DFT results

crystal  symmetry  method  ratio of electrical conductivity to relaxation time at room temperature without doping [×10¹⁸ per Ω m s]  ratio of electrical conductivity to relaxation time at 600 K without doping [×10¹⁸ per Ω m s]  ratio of electrical conductivity to relaxation time at 900 K without doping [×10¹⁸ per Ω m s]
Li3SmBi2  P-3m1  HSE06 hybrid DFT  2.6  5.8  9.8